[r²SCAN+rVV10] C2H4 adsorbed on the bare a-InGaZnO4 surface (a = amorphous), molecular adsorption, coverage 0.86 nm⁻² (remark: one small patch, and a learned potential made the glass; a bond of the surface opens): minimum C-Ga distance between adsorbate C and surface Ga = 1.95 Å, minimum C-O distance between adsorbate C and surface O = 1.41 Å, largest change in carbon-carbon bond length on adsorption = 0.206 Å, largest C-H bond length change, adsorbed minus free molecule = 0.020 Å